crystal & case & theory & remark & E$_B$ (bound if positive) relative to 2 separate interstitial F atoms at 4.0 Å in a-HfO$_2$, for E$_F$ = E$_{midgap}$(a-InGa$_3$Zn$_2$O$_8$) [eV] & binding energy of 2 F atoms relative to separate interstitials 4.0 Å into amorphous HfO$_2$ (positive if bound), Fermi level at the amorphous InGa$_3$Zn$_2$O$_8$ conduction-band edge [eV] \\
\hline
complex of one oxygen vacancy and 2 fluorine atoms near the a-HfO$_2$/a-InGa$_3$Zn$_2$O$_8$ interface & 0.1 Å into the amorphous HfO2 from interface 2 & r²SCAN & one site in one model; the defect moves or rebonds away from this site; a lower structure may be missing; not checked against measurements & 0.26 & 0.26 \\